Relaxed structures from a DFT study of Ti at the coincidence interface of Mo(110) with two sheets of graphene

They can include metastable forms and reference structures, such as a clean host or a free molecule. Learned potentials proposed many of the starting structures, and made any amorphous part.

A periodic cell (C88Mo95Ti), relaxed in r2SCAN+rVV10 with the first 60 atoms held:
184
Lattice="1.8149 10.2666 0 -9.9819 5.1333 0 1.5356 -0.8638 19.158" pbc="T T T"
C -5.473 10.73 13.515
C -4.086 11.024 13.556
C -4.894 8.398 13.664
C -3.52 8.694 13.7
C -5.863 9.403 13.68
C -3.122 10.023 13.72
C -6.438 11.729 13.681
C -6.036 13.057 13.738
C -4.665 13.352 13.743
C -3.699 12.345 13.768
C -5.284 7.086 13.942
C -6.088 4.4 14.004
C 2.191 6.304 14.019
C -2.564 7.698 13.98
C -7.204 9.109 14.049
C -6.99 14.052 14.034
C -4.173 2.376 14.132
C -4.732 4.732 14.127
C -8.411 5.111 14.133
C -7.046 5.419 14.098
C -4.325 6.07 14.054
C -2.96 6.374 14.087
C -6.639 6.76 14.107
C -1.772 10.313 14.091
C 1.794 4.966 14.169
C 1.209 7.289 14.19
C -7.604 7.77 14.231
C -1.184 7.99 14.183
C 1.611 8.627 14.218
C -0.783 9.33 14.216
C 0.599 0.989 14.321
C -1.795 1.696 14.327
C 0.995 2.318 14.279
C -3.769 3.719 14.279
C -2.386 4.034 14.284
C 0.403 4.657 14.289
C -1.989 5.363 14.285
C -0.193 6.996 14.263
C 0.618 9.624 14.3
C -1.373 11.651 14.26
C -0.797 0.695 14.408
C -1.396 3.029 14.396
C 0.005 3.324 14.389
C -0.593 5.658 14.356
Mo -6.158 7.075 16.447
Mo 1.085 1.962 16.542
Mo -7.962 4.524 16.469
Mo -5.227 4.489 16.457
Mo -2.489 4.467 16.54
Mo -3.43 7.044 16.461
Mo 2.043 7.047 16.482
Mo -0.707 7.073 16.534
Mo -7.042 9.609 16.457
Mo -4.327 9.641 16.536
Mo -1.64 9.649 16.503
Mo 1.114 9.608 16.546
Mo -5.235 12.199 16.531
Mo -2.529 12.222 16.48
Mo -1.604 1.899 16.568
Mo 0.206 4.518 16.552
Mo -0.414 2.798 1.75
Mo -9.491 5.365 1.742
Mo -6.78 5.372 1.736
Mo -7.677 7.93 1.736
Mo -4.964 7.935 1.739
Mo 0.49 7.934 1.744
Mo -8.59 10.501 1.746
Mo -5.871 10.501 1.735
Mo -3.144 10.493 1.745
Mo -6.772 13.066 1.736
Mo -4.05 13.066 1.746
Mo -3.142 2.802 1.765
Mo -4.055 5.369 1.751
Mo -1.323 5.363 1.762
Mo -2.227 7.922 1.758
Mo -0.426 10.504 1.757
Mo -1.32 1.521 3.986
Mo -7.679 4.089 3.961
Mo -4.956 4.095 3.972
Mo -2.228 4.085 3.994
Mo 0.488 4.08 3.978
Mo -5.86 6.648 3.974
Mo -3.142 6.645 3.982
Mo -0.425 6.642 3.994
Mo -8.597 6.656 3.978
Mo -6.778 9.216 3.96
Mo -4.043 9.217 3.96
Mo -1.321 9.213 3.979
Mo 1.389 9.22 3.97
Mo -7.691 11.79 3.968
Mo -4.95 11.786 3.959
Mo -2.224 11.795 3.984
Mo -5.869 10.504 6.138
Mo 0.497 0.231 6.203
Mo -3.139 2.814 6.226
Mo -4.007 5.346 6.247
Mo -6.777 5.373 6.185
Mo -1.332 5.372 6.247
Mo 1.378 5.369 6.192
Mo -7.7 7.927 6.186
Mo -4.954 7.929 6.159
Mo -2.229 7.93 6.212
Mo 0.492 7.955 6.226
Mo -3.118 10.505 6.179
Mo -0.402 10.506 6.215
Mo -6.772 13.08 6.162
Mo -4.035 13.089 6.177
Mo -0.465 2.817 6.272
Mo -1.306 1.476 8.345
Mo -7.702 4.116 8.348
Mo -5.88 6.651 8.326
Mo -6.756 9.208 8.305
Mo -4.078 9.264 8.306
Mo -7.651 11.772 8.335
Mo -4.963 11.824 8.294
Mo -4.983 4.079 8.363
Mo 0.544 4.096 8.403
Mo -8.601 6.672 8.403
Mo -3.162 6.686 8.427
Mo -0.425 6.656 8.399
Mo -1.348 9.219 8.395
Mo 1.381 9.185 8.385
Mo -2.213 11.763 8.359
Ti -2.185 4.065 8.912
C -5.118 10.699 10.437
C -5.92 8.07 10.473
C -4.526 8.371 10.532
C -4.126 9.694 10.546
C -6.518 10.405 10.452
C -4.724 12.031 10.524
C -5.719 13.036 10.506
C -7.14 4.104 10.612
C -5.739 4.398 10.629
C -5.335 5.738 10.604
C 1.106 5.963 10.6
C -6.324 6.733 10.588
C -6.912 9.072 10.553
C -2.74 10.006 10.551
C -7.5 11.414 10.59
C -3.331 12.338 10.57
C -7.111 12.746 10.6
C -4.755 3.413 10.708
C 0.71 4.619 10.716
C -3.946 6.037 10.716
C -7.717 6.434 10.727
C 0.143 6.975 10.742
C -3.548 7.361 10.673
C -2.176 7.666 10.697
C -8.298 8.755 10.651
C -1.768 9.003 10.713
C -2.343 11.347 10.703
C 1.284 2.288 10.846
C -8.123 5.098 10.776
C -1.215 6.649 10.782
C 0.548 8.309 10.874
C 1.909 8.617 10.865
C -0.415 9.321 10.937
C -3.389 3.708 10.988
C -0.653 4.314 10.957
C -2.987 5.034 10.983
C -1.619 5.323 10.98
C 2.311 9.935 11.034
C -0.998 11.635 11.047
C -2.421 2.705 11.142
C -0.464 0.665 11.246
C -0.066 1.992 11.172
C -1.042 2.994 11.185
C -0.031 10.638 11.184
Mo -7.05 5.779 18.645
Mo -4.33 5.79 18.641
Mo -5.225 8.352 18.646
Mo 0.213 0.65 18.714
Mo -6.161 3.218 18.652
Mo -3.445 3.212 18.686
Mo -0.699 3.218 18.725
Mo 2.047 3.226 18.678
Mo -1.609 5.785 18.705
Mo 1.134 5.792 18.679
Mo -2.511 8.338 18.678
Mo 0.205 8.346 18.682
Mo 2.922 8.356 18.679
Mo -6.141 10.932 18.653
Mo -3.435 10.904 18.665
Mo -0.722 10.906 18.69

A slab (C88Mo95Ti), relaxed in r2SCAN+rVV10 with the first 60 atoms held:
184
Lattice="1.8149 10.2666 0 -9.9819 5.1333 0 0 0 30.06" pbc="T T F"
C -5.473 10.73 9.573
C -4.086 11.024 9.614
C -4.894 8.398 9.722
C -5.863 9.403 9.737
C -6.438 11.729 9.739
C -3.52 8.694 9.757
C -3.122 10.023 9.778
C -3.699 12.345 9.825
C -6.036 13.057 9.795
C -4.665 13.352 9.801
C -5.284 7.086 10
C -2.564 7.698 10.038
C -6.088 4.4 10.061
C -4.325 6.07 10.112
C -2.96 6.374 10.145
C -7.204 9.109 10.107
C -1.772 10.313 10.148
C -7.791 11.437 10.077
C -6.99 14.052 10.092
C -4.173 2.376 10.19
C -4.732 4.732 10.185
C -8.411 5.111 10.191
C -7.046 5.419 10.156
C -6.639 6.76 10.165
C 1.209 7.289 10.248
C -1.184 7.99 10.241
C -8.188 10.099 10.226
C -3.769 3.719 10.337
C -2.386 4.034 10.342
C 0.403 4.657 10.347
C -1.989 5.363 10.343
C -0.193 6.996 10.321
C -8.987 7.451 10.337
C -7.604 7.77 10.289
C -0.783 9.33 10.274
C -1.373 11.651 10.318
C -8.371 13.76 10.276
C -1.795 1.696 10.385
C 0.005 3.324 10.447
C -0.593 5.658 10.414
C -9.383 6.122 10.379
C 0.618 9.624 10.358
C -0.797 0.695 10.466
C -1.396 3.029 10.454
Mo -7.962 4.524 12.526
Mo -5.227 4.489 12.514
Mo -3.43 7.044 12.519
Mo -6.158 7.075 12.505
Mo -7.042 9.609 12.515
Mo -7.939 12.18 12.54
Mo -2.529 12.222 12.537
Mo -1.604 1.899 12.626
Mo -2.489 4.467 12.597
Mo 0.206 4.518 12.61
Mo -8.897 7.095 12.6
Mo -0.707 7.073 12.592
Mo -4.327 9.641 12.594
Mo -1.64 9.649 12.56
Mo 1.114 9.608 12.603
Mo -5.235 12.199 12.588
C -4.407 9.805 6.49
C -3.032 10.114 6.548
C -5.387 10.813 6.479
C -4.984 12.143 6.539
C -4.809 8.477 6.582
C -2.054 9.107 6.622
C -6.762 10.505 6.555
C -2.631 11.442 6.645
C -7.739 11.511 6.617
C -3.611 12.448 6.639
C -7.337 12.842 6.635
C -5.963 13.148 6.626
C 0.872 6.072 6.735
C -0.107 7.078 6.737
C -3.83 7.473 6.679
C -2.457 7.778 6.672
C -6.181 8.173 6.683
C 0.295 8.407 6.725
C -7.162 9.179 6.678
C -0.684 9.414 6.721
C -8.313 13.846 6.74
C -5.027 3.504 6.788
C -7.378 4.205 6.761
C -6.005 4.511 6.806
C -5.604 5.841 6.831
C -4.231 6.149 6.812
C -6.581 6.849 6.817
C -1.48 6.773 6.775
C -8.529 8.875 6.845
C -0.284 10.74 6.832
C -1.265 11.745 6.82
C -0.726 0.777 6.929
C -2.679 2.805 6.941
C -3.658 3.812 6.905
C 0.472 4.747 6.856
C -3.255 5.142 6.901
C -8.354 5.21 6.862
C -1.881 5.448 6.895
C -7.952 6.54 6.902
C -8.93 7.547 6.947
C -7.913 15.172 6.855
C -0.323 2.106 6.997
C -1.304 3.113 7.005
C -0.9 4.443 6.955
Mo -6.162 3.216 14.707
Mo -3.447 3.211 14.74
Mo -7.051 5.777 14.7
Mo -4.332 5.79 14.697
Mo -2.512 8.337 14.734
Mo 0.204 8.344 14.737
Mo -7.935 8.355 14.732
Mo -5.225 8.352 14.701
Mo -8.848 10.924 14.735
Mo -6.141 10.929 14.712
Mo -3.436 10.902 14.723
Mo -0.723 10.904 14.747
Mo -7.061 13.487 14.735
Mo -0.7 3.216 14.78
Mo -9.772 5.779 14.767
Mo -1.61 5.783 14.76
Mo -1.616 1.932 16.975
Mo -7.954 4.498 16.954
Mo -5.247 4.501 16.954
Mo -2.526 4.503 16.963
Mo 0.213 4.498 16.973
Mo -8.859 7.061 16.964
Mo -6.14 7.063 16.952
Mo -3.433 7.065 16.952
Mo -0.697 7.059 16.973
Mo -7.051 9.632 16.962
Mo -4.335 9.633 16.951
Mo -1.616 9.626 16.962
Mo 1.108 9.635 16.975
Mo -7.956 12.203 16.96
Mo -5.238 12.196 16.953
Mo -2.522 12.199 16.966
Mo -6.149 3.219 19.187
Mo -3.431 3.219 19.191
Mo -0.702 3.215 19.188
Mo -9.771 5.781 19.189
Mo -7.056 5.781 19.192
Mo -4.331 5.782 19.191
Mo -1.615 5.782 19.188
Mo -7.955 8.345 19.191
Mo -5.238 8.345 19.186
Mo 0.205 8.348 19.193
Mo -2.517 8.353 19.188
Mo -8.869 10.908 19.204
Mo -6.146 10.913 19.188
Mo -3.426 10.916 19.189
Mo -0.703 10.922 19.205
Mo -7.055 13.477 19.188
Mo -1.613 1.928 21.417
Mo -7.957 4.502 21.418
Mo -5.241 4.5 21.418
Mo -2.503 4.485 21.442
Mo 0.208 4.502 21.417
Mo -8.884 7.078 21.443
Mo -6.146 7.062 21.417
Mo -3.43 7.061 21.417
Mo -0.705 7.066 21.422
Mo -7.049 9.628 21.422
Mo -4.331 9.629 21.418
Mo -1.611 9.627 21.423
Mo 1.115 9.63 21.423
Mo -7.961 12.203 21.423
Mo -5.241 12.201 21.418
Mo -2.523 12.201 21.423
Mo -6.148 3.215 23.549
Mo -9.77 5.748 23.55
Mo -1.618 5.815 23.549
Mo -5.238 8.348 23.549
Mo -2.51 8.349 23.547
Mo -8.883 10.903 23.543
Mo -6.135 10.922 23.548
Mo -3.437 10.907 23.548
Mo -0.689 10.926 23.544
Mo -7.062 13.481 23.547
Mo -3.465 3.215 23.551
Mo -7.045 5.776 23.553
Mo -4.342 5.787 23.553
Mo -7.921 8.348 23.55
Mo 0.205 8.348 23.552
Ti -0.703 3.215 23.659

A slab (C88Mo95Ti), relaxed in r2SCAN+rVV10 with the first 60 atoms held:
184
Lattice="1.8149 10.2666 0 -9.9819 5.1333 0 0 0 30.06" pbc="T T F"
C -5.473 10.73 9.573
C -4.086 11.024 9.614
C -4.894 8.398 9.722
C -5.863 9.403 9.737
C -6.438 11.729 9.739
C -3.52 8.694 9.757
C -3.122 10.023 9.778
C -3.699 12.345 9.825
C -6.036 13.057 9.795
C -4.665 13.352 9.801
C -5.284 7.086 10
C -2.564 7.698 10.038
C -6.088 4.4 10.061
C -4.325 6.07 10.112
C -2.96 6.374 10.145
C -7.204 9.109 10.107
C -1.772 10.313 10.148
C -7.791 11.437 10.077
C -6.99 14.052 10.092
C -4.173 2.376 10.19
C -4.732 4.732 10.185
C -8.411 5.111 10.191
C -7.046 5.419 10.156
C -6.639 6.76 10.165
C 1.209 7.289 10.248
C -1.184 7.99 10.241
C -8.188 10.099 10.226
C -3.769 3.719 10.337
C -2.386 4.034 10.342
C 0.403 4.657 10.347
C -1.989 5.363 10.343
C -0.193 6.996 10.321
C -8.987 7.451 10.337
C -7.604 7.77 10.289
C -0.783 9.33 10.274
C -1.373 11.651 10.318
C -8.371 13.76 10.276
C -1.795 1.696 10.385
C 0.005 3.324 10.447
C -0.593 5.658 10.414
C -9.383 6.122 10.379
C 0.618 9.624 10.358
C -0.797 0.695 10.466
C -1.396 3.029 10.454
Mo -7.962 4.524 12.526
Mo -5.227 4.489 12.514
Mo -3.43 7.044 12.519
Mo -6.158 7.075 12.505
Mo -7.042 9.609 12.515
Mo -7.939 12.18 12.54
Mo -2.529 12.222 12.537
Mo -1.604 1.899 12.626
Mo -2.489 4.467 12.597
Mo 0.206 4.518 12.61
Mo -8.897 7.095 12.6
Mo -0.707 7.073 12.592
Mo -4.327 9.641 12.594
Mo -1.64 9.649 12.56
Mo 1.114 9.608 12.603
Mo -5.235 12.199 12.588
C -4.364 9.822 6.488
C -2.99 10.131 6.549
C -6.72 10.522 6.548
C -5.345 10.83 6.476
C -4.942 12.16 6.539
C -4.767 8.494 6.578
C -2.012 9.125 6.622
C -7.698 11.529 6.609
C -2.589 11.459 6.649
C -3.569 12.465 6.642
C -7.295 12.859 6.63
C -5.921 13.165 6.624
C 0.914 6.089 6.728
C -0.065 7.096 6.732
C -3.788 7.49 6.676
C -2.415 7.795 6.67
C -6.14 8.19 6.676
C 0.337 8.425 6.722
C -7.12 9.196 6.67
C -0.642 9.431 6.721
C -8.271 13.864 6.736
C -4.986 3.522 6.791
C -7.336 4.223 6.761
C -5.964 4.529 6.808
C 0.514 4.764 6.849
C -5.562 5.859 6.829
C -4.189 6.166 6.811
C -1.438 6.791 6.772
C -6.539 6.866 6.812
C -8.487 8.892 6.838
C -0.242 10.757 6.833
C -1.223 11.762 6.824
C -0.684 0.794 6.928
C -2.637 2.822 6.943
C -3.616 3.829 6.907
C -8.312 5.228 6.861
C -3.213 5.16 6.901
C -1.838 5.466 6.893
C -7.91 6.558 6.898
C -8.888 7.565 6.942
C -7.871 15.189 6.853
C -0.281 2.124 6.995
C -1.262 3.13 7.004
C -0.858 4.46 6.951
Mo -6.163 3.216 14.706
Mo -3.447 3.211 14.74
Mo -7.05 5.779 14.702
Mo -4.332 5.789 14.696
Mo -2.513 8.336 14.732
Mo 0.203 8.344 14.739
Mo -7.935 8.355 14.733
Mo -5.224 8.352 14.7
Mo -8.848 10.924 14.734
Mo -6.143 10.929 14.715
Mo -3.436 10.903 14.725
Mo -0.724 10.904 14.747
Mo -7.059 13.486 14.735
Mo -0.7 3.215 14.781
Mo -9.773 5.779 14.767
Mo -1.61 5.782 14.76
Mo -1.616 1.932 16.975
Mo -7.956 4.494 16.959
Mo -5.246 4.501 16.956
Mo -2.526 4.503 16.962
Mo 0.212 4.499 16.968
Mo -8.858 7.064 16.968
Mo -6.138 7.061 16.953
Mo -3.43 7.068 16.953
Mo -0.699 7.061 16.967
Mo -7.048 9.631 16.959
Mo -4.333 9.63 16.951
Mo -1.615 9.629 16.966
Mo 1.109 9.634 16.972
Mo -7.961 12.201 16.963
Mo -5.239 12.195 16.96
Mo -2.525 12.199 16.966
Mo -6.148 3.221 19.193
Mo -3.429 3.219 19.196
Mo -0.704 3.214 19.189
Mo -9.777 5.778 19.192
Mo -7.054 5.782 19.189
Mo -4.328 5.779 19.191
Mo -1.613 5.783 19.188
Mo -7.96 8.345 19.179
Mo -5.239 8.347 19.192
Mo -2.518 8.347 19.187
Mo 0.199 8.349 19.196
Mo -8.865 10.912 19.198
Mo -6.141 10.916 19.177
Mo -3.427 10.916 19.19
Mo -0.706 10.912 19.2
Mo -7.053 13.481 19.187
Mo -1.612 1.927 21.426
Mo -7.962 4.5 21.425
Mo -5.244 4.512 21.425
Mo -2.508 4.498 21.43
Mo 0.199 4.495 21.42
Mo -8.864 7.069 21.421
Mo -6.148 7.058 21.419
Mo -3.423 7.065 21.428
Mo -0.706 7.063 21.43
Ti -7.053 9.629 21.405
Mo -4.325 9.634 21.419
Mo -1.62 9.631 21.43
Mo 1.116 9.617 21.427
Mo -7.96 12.202 21.42
Mo -5.245 12.195 21.419
Mo -2.517 12.203 21.425
Mo -3.424 3.223 23.548
Mo -5.262 8.367 23.537
Mo -8.846 10.893 23.535
Mo -0.704 10.908 23.548
Mo -6.15 3.225 23.552
Mo -0.694 3.204 23.554
Mo -9.777 5.772 23.551
Mo -7.064 5.787 23.558
Mo -4.324 5.787 23.553
Mo -1.609 5.783 23.559
Mo -7.973 8.333 23.568
Mo -2.52 8.347 23.559
Mo 0.198 8.344 23.552
Mo -6.135 10.926 23.569
Mo -3.436 10.925 23.554
Mo -7.045 13.473 23.558

A slab (C88Mo96Ti), relaxed in r2SCAN+rVV10 with the first 60 atoms held:
185
Lattice="1.8149 10.2666 0 -9.9819 5.1333 0 0 0 30.06" pbc="T T F"
C -5.473 10.73 9.573
C -4.086 11.024 9.614
C -4.894 8.398 9.722
C -5.863 9.403 9.737
C -6.438 11.729 9.739
C -3.52 8.694 9.757
C -3.122 10.023 9.778
C -3.699 12.345 9.825
C -6.036 13.057 9.795
C -4.665 13.352 9.801
C -5.284 7.086 10
C -2.564 7.698 10.038
C -6.088 4.4 10.061
C -4.325 6.07 10.112
C -2.96 6.374 10.145
C -7.204 9.109 10.107
C -1.772 10.313 10.148
C -7.791 11.437 10.077
C -6.99 14.052 10.092
C -4.173 2.376 10.19
C -4.732 4.732 10.185
C -8.411 5.111 10.191
C -7.046 5.419 10.156
C -6.639 6.76 10.165
C 1.209 7.289 10.248
C -1.184 7.99 10.241
C -8.188 10.099 10.226
C -3.769 3.719 10.337
C -2.386 4.034 10.342
C 0.403 4.657 10.347
C -1.989 5.363 10.343
C -0.193 6.996 10.321
C -8.987 7.451 10.337
C -7.604 7.77 10.289
C -0.783 9.33 10.274
C -1.373 11.651 10.318
C -8.371 13.76 10.276
C -1.795 1.696 10.385
C 0.005 3.324 10.447
C -0.593 5.658 10.414
C -9.383 6.122 10.379
C 0.618 9.624 10.358
C -0.797 0.695 10.466
C -1.396 3.029 10.454
Mo -7.962 4.524 12.526
Mo -5.227 4.489 12.514
Mo -3.43 7.044 12.519
Mo -6.158 7.075 12.505
Mo -7.042 9.609 12.515
Mo -7.939 12.18 12.54
Mo -2.529 12.222 12.537
Mo -1.604 1.899 12.626
Mo -2.489 4.467 12.597
Mo 0.206 4.518 12.61
Mo -8.897 7.095 12.6
Mo -0.707 7.073 12.592
Mo -4.327 9.641 12.594
Mo -1.64 9.649 12.56
Mo 1.114 9.608 12.603
Mo -5.235 12.199 12.588
Ti 0.024 3.132 5.394
C -5.33 10.621 6.446
C -4.35 9.615 6.466
C -2.974 9.923 6.506
C -4.925 11.956 6.482
C 0.352 8.217 6.65
C -4.754 8.289 6.589
C -2 8.92 6.575
C -6.698 10.314 6.558
C -7.682 11.325 6.591
C -2.573 11.254 6.617
C -3.553 12.259 6.601
C -7.28 12.652 6.558
C -5.903 12.957 6.555
C -7.316 4.014 6.72
C -0.049 6.893 6.714
C -3.775 7.286 6.693
C -2.404 7.59 6.661
C -6.12 7.988 6.726
C -7.091 8.992 6.73
C -0.626 9.23 6.658
C -8.256 13.663 6.653
C -4.968 3.313 6.777
C -5.946 4.319 6.793
C 0.93 5.89 6.753
C -4.173 5.962 6.846
C -1.432 6.589 6.796
C -0.229 10.549 6.811
C -1.217 11.555 6.833
C -7.856 14.982 6.81
C -0.668 0.583 6.94
C -3.606 3.619 6.949
C -8.287 5.014 6.857
C -5.548 5.649 6.852
C -6.519 6.653 6.864
C -2.637 2.612 7.005
C 0.541 4.576 7.038
C -3.203 4.962 6.963
C -1.835 5.275 6.966
C -7.883 6.335 6.954
C -8.458 8.695 6.986
C -0.847 4.267 7.097
C -8.865 7.345 7.087
C -0.269 1.901 7.21
C -1.259 2.915 7.186
Mo -6.164 3.215 14.708
Mo -3.447 3.212 14.74
Mo -7.05 5.778 14.701
Mo -4.333 5.789 14.697
Mo -2.513 8.336 14.733
Mo 0.204 8.344 14.741
Mo -7.935 8.355 14.732
Mo -5.224 8.353 14.702
Mo -8.848 10.924 14.735
Mo -6.143 10.929 14.714
Mo -3.435 10.903 14.724
Mo -0.723 10.903 14.747
Mo -7.059 13.488 14.734
Mo -0.7 3.216 14.78
Mo -9.772 5.78 14.768
Mo -1.61 5.783 14.76
Mo -1.616 1.932 16.972
Mo -7.956 4.495 16.957
Mo -5.245 4.502 16.955
Mo -2.526 4.503 16.963
Mo 0.214 4.498 16.97
Mo -8.859 7.061 16.963
Mo -6.141 7.063 16.954
Mo -3.431 7.068 16.955
Mo -0.698 7.061 16.969
Mo -7.048 9.631 16.96
Mo -4.335 9.632 16.953
Mo -1.614 9.628 16.967
Mo 1.109 9.633 16.971
Mo -7.958 12.2 16.964
Mo -5.238 12.198 16.954
Mo -2.525 12.2 16.964
Mo -6.149 3.218 19.192
Mo -3.429 3.216 19.193
Mo -0.702 3.215 19.19
Mo -9.775 5.781 19.191
Mo -7.053 5.782 19.192
Mo -4.333 5.782 19.191
Mo -1.611 5.781 19.19
Mo -7.957 8.348 19.193
Mo -5.238 8.347 19.191
Mo -2.519 8.349 19.189
Mo 0.205 8.348 19.196
Mo -8.866 10.914 19.196
Mo -6.144 10.914 19.19
Mo -3.428 10.916 19.191
Mo -0.706 10.916 19.198
Mo -7.053 13.481 19.19
Mo -1.61 1.931 21.426
Mo -7.961 4.5 21.426
Mo -5.241 4.498 21.426
Mo -2.518 4.497 21.426
Mo 0.205 4.499 21.426
Mo -8.869 7.066 21.427
Mo -6.146 7.065 21.425
Mo -3.425 7.063 21.425
Mo -0.703 7.066 21.427
Mo -7.053 9.629 21.426
Mo -4.331 9.631 21.425
Mo -1.611 9.633 21.427
Mo 1.113 9.631 21.428
Mo -7.961 12.197 21.427
Mo -5.24 12.199 21.425
Mo -2.519 12.2 21.426
Mo -6.148 3.216 23.556
Mo -3.425 3.216 23.554
Mo -0.702 3.215 23.555
Mo -9.777 5.782 23.555
Mo -7.055 5.78 23.555
Mo -4.331 5.783 23.555
Mo -1.61 5.781 23.554
Mo -7.961 8.347 23.554
Mo -5.239 8.348 23.556
Mo -2.519 8.349 23.555
Mo 0.205 8.348 23.555
Mo -8.869 10.914 23.554
Mo -6.145 10.914 23.555
Mo -3.426 10.916 23.555
Mo -0.703 10.916 23.554
Mo -7.053 13.481 23.556

A slab (C88Mo96Ti), relaxed in r2SCAN+rVV10 with the first 60 atoms held:
185
Lattice="1.8149 10.2666 0 -9.9819 5.1333 0 0 0 30.06" pbc="T T F"
C -5.473 10.73 9.573
C -4.086 11.024 9.614
C -4.894 8.398 9.722
C -5.863 9.403 9.737
C -6.438 11.729 9.739
C -3.52 8.694 9.757
C -3.122 10.023 9.778
C -3.699 12.345 9.825
C -6.036 13.057 9.795
C -4.665 13.352 9.801
C -5.284 7.086 10
C -2.564 7.698 10.038
C -6.088 4.4 10.061
C -4.325 6.07 10.112
C -2.96 6.374 10.145
C -7.204 9.109 10.107
C -1.772 10.313 10.148
C -7.791 11.437 10.077
C -6.99 14.052 10.092
C -4.173 2.376 10.19
C -4.732 4.732 10.185
C -8.411 5.111 10.191
C -7.046 5.419 10.156
C -6.639 6.76 10.165
C 1.209 7.289 10.248
C -1.184 7.99 10.241
C -8.188 10.099 10.226
C -3.769 3.719 10.337
C -2.386 4.034 10.342
C 0.403 4.657 10.347
C -1.989 5.363 10.343
C -0.193 6.996 10.321
C -8.987 7.451 10.337
C -7.604 7.77 10.289
C -0.783 9.33 10.274
C -1.373 11.651 10.318
C -8.371 13.76 10.276
C -1.795 1.696 10.385
C 0.005 3.324 10.447
C -0.593 5.658 10.414
C -9.383 6.122 10.379
C 0.618 9.624 10.358
C -0.797 0.695 10.466
C -1.396 3.029 10.454
Mo -7.962 4.524 12.526
Mo -5.227 4.489 12.514
Mo -3.43 7.044 12.519
Mo -6.158 7.075 12.505
Mo -7.042 9.609 12.515
Mo -7.939 12.18 12.54
Mo -2.529 12.222 12.537
Mo -1.604 1.899 12.626
Mo -2.489 4.467 12.597
Mo 0.206 4.518 12.61
Mo -8.897 7.095 12.6
Mo -0.707 7.073 12.592
Mo -4.327 9.641 12.594
Mo -1.64 9.649 12.56
Mo 1.114 9.608 12.603
Mo -5.235 12.199 12.588
Ti -6.363 11.887 4.828
C -5.34 10.767 6.424
C -4.345 9.756 6.453
C -2.98 10.075 6.513
C -4.927 12.124 6.532
C -4.752 8.44 6.579
C -2.007 9.073 6.596
C -6.713 10.463 6.622
C -2.577 11.414 6.627
C -7.698 11.466 6.594
C -3.545 12.419 6.639
C -7.288 12.823 6.612
C 0.904 6.034 6.715
C -0.062 7.041 6.706
C -3.777 7.436 6.686
C -2.407 7.742 6.662
C -6.133 8.134 6.694
C 0.34 8.381 6.688
C -7.115 9.134 6.702
C -0.634 9.383 6.698
C -5.909 13.115 6.724
C -8.277 13.829 6.719
C -4.972 3.47 6.831
C -7.327 4.181 6.808
C -5.953 4.482 6.847
C -4.178 6.114 6.84
C -1.43 6.737 6.771
C -6.532 6.816 6.842
C -0.237 10.709 6.834
C -1.218 11.715 6.83
C 0.514 4.714 6.882
C -3.205 5.112 6.942
C -8.306 5.18 6.898
C -1.832 5.416 6.924
C -5.553 5.807 6.86
C -7.904 6.507 6.935
C -8.483 8.838 6.878
C -7.874 15.142 6.878
C -0.684 0.746 6.955
C -0.279 2.075 7.039
C -2.631 2.771 6.982
C -3.607 3.778 6.954
C -0.854 4.411 6.994
C -8.884 7.515 6.984
C -1.256 3.078 7.052
Mo -6.163 3.215 14.708
Mo -3.447 3.212 14.74
Mo -7.05 5.778 14.701
Mo -4.333 5.789 14.697
Mo -2.513 8.336 14.733
Mo 0.204 8.344 14.741
Mo -7.935 8.355 14.732
Mo -5.224 8.352 14.702
Mo -8.848 10.924 14.735
Mo -6.143 10.929 14.714
Mo -3.435 10.903 14.724
Mo -0.723 10.904 14.747
Mo -7.059 13.488 14.734
Mo -0.7 3.216 14.78
Mo -9.772 5.78 14.768
Mo -1.61 5.782 14.761
Mo -1.616 1.932 16.972
Mo -7.956 4.495 16.957
Mo -5.245 4.502 16.955
Mo -2.526 4.503 16.963
Mo 0.214 4.498 16.97
Mo -8.859 7.061 16.963
Mo -6.141 7.063 16.954
Mo -3.431 7.068 16.955
Mo -0.698 7.061 16.969
Mo -7.048 9.631 16.96
Mo -4.335 9.632 16.953
Mo -1.614 9.628 16.967
Mo 1.109 9.633 16.971
Mo -7.957 12.2 16.964
Mo -5.238 12.198 16.955
Mo -2.525 12.2 16.964
Mo -6.149 3.218 19.192
Mo -3.429 3.216 19.193
Mo -0.702 3.215 19.19
Mo -9.775 5.782 19.191
Mo -7.053 5.782 19.192
Mo -4.333 5.782 19.191
Mo -1.611 5.781 19.19
Mo -7.957 8.348 19.193
Mo -5.238 8.346 19.191
Mo -2.519 8.349 19.189
Mo 0.205 8.348 19.196
Mo -8.866 10.914 19.197
Mo -6.144 10.914 19.19
Mo -3.428 10.916 19.191
Mo -0.706 10.916 19.198
Mo -7.052 13.481 19.19
Mo -1.61 1.931 21.426
Mo -7.961 4.5 21.426
Mo -5.24 4.498 21.426
Mo -2.517 4.497 21.426
Mo 0.205 4.499 21.426
Mo -8.869 7.066 21.427
Mo -6.146 7.065 21.425
Mo -3.425 7.063 21.425
Mo -0.703 7.066 21.428
Mo -7.053 9.63 21.426
Mo -4.331 9.631 21.425
Mo -1.61 9.633 21.427
Mo 1.114 9.631 21.428
Mo -7.961 12.197 21.427
Mo -5.24 12.199 21.425
Mo -2.519 12.2 21.426
Mo -6.148 3.216 23.556
Mo -3.425 3.216 23.554
Mo -0.702 3.215 23.555
Mo -9.777 5.782 23.555
Mo -7.055 5.78 23.555
Mo -4.331 5.783 23.555
Mo -1.61 5.781 23.554
Mo -7.961 8.347 23.554
Mo -5.238 8.348 23.556
Mo -2.519 8.35 23.555
Mo 0.205 8.348 23.555
Mo -8.868 10.914 23.554
Mo -6.145 10.914 23.555
Mo -3.426 10.916 23.555
Mo -0.703 10.916 23.554
Mo -7.053 13.481 23.556
